DFT results

## monoclinic HfO2 (space group P21/c), interstitial H, charge +1, atom: Hf with 7 O at 2.07 to 2.18 Å and 1 H at 2.35 Å, 2.3 Å from the defect
PBEsol ΔSCF on r2SCAN geometries results
remark: such values missed their lab check, which had only other elements; the frozen core may make Hf's shifts 10 to 20% too large
ΔBE(Hf 4f) vs. defect-free bulk: 0.35 eV

## m-HfO2(001)/a-SiO2 heterostructure, Hf atom (bonded to 2 H at 2.02 Å and 6 O at 2.10 to 2.40 Å; bonded to the added H; 1.4 Å into the monoclinic HfO2 from the interface) at an O vacancy with added 2 H (charge 0; 1.2 Å into the monoclinic HfO2 from the interface) in a stack
r2SCAN ΔSCF on HSE06 geometries results
remark: atoms' shifts narrowly missed their lab check; one small model of the interface; the frozen core made Hf's shifts 21% too large in test molecules
Hf 4f BE shift vs. the mean BE inside defect-free m-HfO2: 0.54 eV